Calculated properties

Compound; Symmetry; System; Theory; Remark; Result
Ce2HfO6; Immm; +3% uniaxial strain along [100], other dimensions held; PET-OMat-S (machine-learned potential); -; "elastic strain energy 9.518 meV atom⁻¹; uniaxial stress (tension positive) 7.765 GPa"
MgZnO2; Pmn21; -; DFT-PBE; -; "minimum optical phonon frequency ω_min at the Γ point (imaginary modes negative) 111.9 cm-1; relative permittivity ε_r (electronic contribution, averaged over directions) 3.729; polarization-averaged long-wavelength refractive index 1.931"
Mg2LiGe; F-43m; -; DFT-PBE; doubtful; "average DOS within approximately ±0.2 eV of the Fermi level 0.399 states/eV per atom; mean Fermi velocity ⟨v_F⟩ 7.853 10⁵ m/s"
MnMoN2; P-6m2; -; DFT (r2SCAN); -; largest on-site spin moment 4.024 Bohr magnetons
FeMo2; P-3m1; P-3m1 order with 50% unlike pairs; DFT-PBEsol; -; cell volume per atom 14.1 A^3/atom
Sn2Ge3Si3; Cm; -; GFN1-xTB (tight binding); -; Debye characteristic temperature from elastic data 292.4 K
B8N7P; Pm; uniaxially strained by +0.8% along [010]; GFN1-xTB (tight binding); -; "elastic strain energy 0.908 meV atom⁻¹; uniaxial stress (tension positive) 5.448 GPa"
SbBN2; R3m; -; DFT-PBEsol; -; "average DOS within approximately ±0.2 eV of the Fermi level 0.231 states/eV per atom; mean Fermi velocity ⟨v_F⟩ 4.960 10⁵ m/s"